rev-vdW-DF2 run on reaction HfI4(g) + 5 SiHCl3(g) → HfSi(s) + 4 SiCl3I(g) + H2(g) + 3 HCl(g) (remark: this method missed its lab check, putting depositions too far uphill) finished: reaction energy (electronic) = 3.24 eV, ΔG_rxn (200 °C, each gas at 1 bar) = 2.15 eV, ΔG_rxn (300 °C, each gas at 1 bar) = 1.94 eV, ΔG_rxn (400 °C, each gas at 1 bar) = 1.74 eV
rev-vdW-DF2 run on reaction Pt(CH3)2(CO)2(g) → Pt(s) + 1/3 C2H2(g) + 2 CO(g) + 4/3 CH4(g) (remark: this method missed its lab check, putting depositions too far uphill) finished: reaction energy (electronic) = 0.72 eV, ΔG_rxn (200 °C, each gas at 1 bar) = -1.02 eV, ΔG_rxn (300 °C, each gas at 1 bar) = -1.35 eV, ΔG_rxn (400 °C, each gas at 1 bar) = -1.67 eV
r²SCAN run on a-In-Zn-O (cation ratio In:Zn = 1:2), O atom (bonded to 1 In and 3 Zn at 1.91 to 2.22 Å), defect-free, melt-quenched sample 5 (remark: such values missed their lab check; a learned potential made the glass) finished: ¹⁷O QCC (C_Q) = 2.11 MHz, η (EFG) = 0.41
rev-vdW-DF2//r2SCAN+rVV10 run on α-cristobalite SiO2(101) with 4.9 single silanols per nm², reaction O-H* + SiH2(NMe2)2 → O-SiH2(NMe2)* + HNMe2 (first ligand exchange), 1.63 nm² cell (remark: r2SCAN+rVV10 missed its lab check on barriers; other bonds change too; the saddle may be that of another motion) finished: energy barrier from an intermediate = 0.68 eV, TS energy relative to isolated reactants = -0.66 eV, E_b,rev from an intermediate state = 1.23 eV, largest energy rise from any state to any later state along the reaction coordinate, including product desorption = 1.08 eV